Simulation summary

## Hf$_8$C$_3$N$_2$ in #12, neutral C monovacancy (site 2 of 2), 26-atom cell
DFT-r2SCAN results
mean outward shift of the defect site's first shell of neighbours: 0.032 Å
largest shift of a host atom: 0.069 Å